tetragonal Ti5Fe4Ga in P4/mmm, #123 | r²SCAN | resistivity times mean free path along worst axis: 32.1 ×10⁻¹⁶ Ω m² | spin polarisation of current: 73 %
monoclinic Ba2Pt6ZnGe in C2/m, #12 | r²SCAN | resistivity times mean free path along worst axis: 68.3 ×10⁻¹⁶ Ω m²
tetragonal TiVAl2 in P4/mmm, #123 | r²SCAN | resistivity times mean free path along worst axis: 20.2 ×10⁻¹⁶ Ω m²
hexagonal Ce2Zn6Ge3 in P-62m, #189 | r²SCAN | resistivity times mean free path along worst axis: 82.8 ×10⁻¹⁶ Ω m²
Zr3NbCu2 in P4/mmm | r²SCAN | resistivity times mean free path along worst axis: 38.2 ×10⁻¹⁶ Ω m²
hexagonal Zr3Rh2Ga4 in P-6, #174 | r²SCAN | resistivity times mean free path along worst axis: 40.2 ×10⁻¹⁶ Ω m²
tetragonal TaCoRu2 in P4/mmm, #123 | r²SCAN | resistivity times mean free path along worst axis: 8.71 ×10⁻¹⁶ Ω m²
trigonal HfNb3Cr8 in P3m1, #156 | r²SCAN | resistivity times mean free path along worst axis: 32.4 ×10⁻¹⁶ Ω m² | spin polarisation of current: -8 %
monoclinic CrPd2Pt8 in C2/m, #12 | r²SCAN | resistivity times mean free path along worst axis: 14.7 ×10⁻¹⁶ Ω m²
hexagonal AgZn3Ga3 in P63/m, #176 | r²SCAN | resistivity times mean free path along worst axis: 11.5 ×10⁻¹⁶ Ω m²
orthorhombic CeMoN3 in Pnma, #62 | r²SCAN | resistivity times mean free path along worst axis: 17.3 ×10⁻¹⁶ Ω m²
monoclinic Li3CeU2S6 in C2/m, #12 | r²SCAN | resistivity times mean free path along worst axis: 471 ×10⁻¹⁶ Ω m² | spin polarisation of current: 100 %
monoclinic Pt3Cu8 in C2/m, #12 | r²SCAN | resistivity times mean free path along worst axis: 13.4 ×10⁻¹⁶ Ω m²
orthorhombic Ni5Pt6Zn in Immm, #71 | r²SCAN | resistivity times mean free path along worst axis: 10.5 ×10⁻¹⁶ Ω m² | spin polarisation of current: 51 %
orthorhombic La2Ni5Pt5 in Pmmm, #47 | r²SCAN | resistivity times mean free path along worst axis: 20.8 ×10⁻¹⁶ Ω m² | spin polarisation of current: 15 %
tetragonal Pd12Sn3Ge in P4/mmm, #123 | r²SCAN | resistivity times mean free path along worst axis: 51.4 ×10⁻¹⁶ Ω m²